DFT results

PBEsol predicts that Pca2₁ HfO2 with Mg on 3.12% and Mo on 3.12% of the cation sites (unstressed, one Hf30MgMoO64 special quasi-random structure, single-domain, long axis labelled 1, positive 3 along the polarization relative to the fluorite parent phase) (remark: not checked against measurements) has a second-order elastic constant C44 of 86 GPa, a second-order elastic constant C55 of 86 GPa and a second-order elastic constant C66 of 124 GPa. r2SCAN gives ZrO2:N,Cl in the polar Pca21 orthorhombic phase, 1.56% N and 1.56% Cl anion-site substitution (zero stress, Zr32O62NCl supercell, single domain, axis 1 ∥ long axis, axis 3 ∥ P (fluorite reference)) (remark: not checked against measurements) a second-order elastic constant C44 of 82 GPa, a second-order elastic constant C55 of 80 GPa and a second-order elastic constant C66 of 116 GPa. LDA gives HfO2:Na (Pca2₁, 6.25% cation-site substitution, 4.69% of O sites vacant for charge balance) (unstressed, one Hf30Na2O61 special quasi-random structure, single-domain, long axis labelled 1, positive 3 along the polarization relative to the fluorite parent phase) (remark: not checked against measurements; the polar phase is strongly distorted) a second-order elastic constant C44 of 69 GPa, a second-order elastic constant C55 of 68 GPa and a second-order elastic constant C66 of 91 GPa. r2SCAN predicts that Pca2₁ Hf0.5Zr0.5O2 with Sr on 3.12% and W on 3.12% of the cation sites (unstressed, one Hf15Zr15SrWO64 special quasi-random structure, single-domain, long axis labelled 1, positive 3 along the polarization relative to the fluorite parent phase) (remark: not checked against measurements) has a second-order elastic constant C44 of 86 GPa, a second-order elastic constant C55 of 77 GPa and a second-order elastic constant C66 of 118 GPa. HSE06 predicts that Hf0.25Zr0.75O2:Sr (Pca2₁, 6.25% cation-site substitution, 3.12% of O sites vacant for charge balance) (unstressed, one Zr23Hf7Sr2O62 special quasi-random structure, single-domain, long axis labelled 1, positive 3 along the polarization relative to the fluorite parent phase) (remark: not checked against measurements) has a second-order elastic constant C44 of 84 GPa, a second-order elastic constant C55 of 66 GPa and a second-order elastic constant C66 of 96 GPa. PBEsol predicts that polar orthorhombic (Pca21) ZrO2 with Y on 12.5% of the cation sites and compensating vacancies on 3.12% of the O sites ((001) film at 0% biaxial strain, one quasi-random Zr28Y4O62 cell, single domain, axis 1 the long one and 3 along the polarization as counted from fluorite) (remark: not checked against measurements; a more distorted form of the stress-free polar phase is lower) has a second-order elastic constant C44 of 67 GPa, a second-order elastic constant C55 of 65 GPa and a second-order elastic constant C66 of 95 GPa. LDA predicts that polar orthorhombic (space group No. 29) Hf0.5Zr0.5O2 co-substituted with Al (6.25% of cation sites) and Ti (3.12% of cation sites) plus compensating O-site vacancies (1.56% of O sites) (unstressed, one Zr15Hf14Al2TiO63 special quasi-random structure, single-domain, long axis labelled 1, positive 3 along the polarization relative to the fluorite parent phase) (remark: not checked against measurements) has a second-order elastic constant C44 of 74 GPa, a second-order elastic constant C55 of 70 GPa and a second-order elastic constant C66 of 109 GPa. r2SCAN gives Pca2₁ HfO2 with Ca on 3.12% and Ta on 6.25% of the cation sites (unstressed, one Hf29Ta2CaO64 special quasi-random structure, single-domain, long axis labelled 1, positive 3 along the polarization relative to the fluorite parent phase) (remark: not checked against measurements) a second-order elastic constant C44 of 95 GPa, a second-order elastic constant C55 of 90 GPa and a second-order elastic constant C66 of 133 GPa.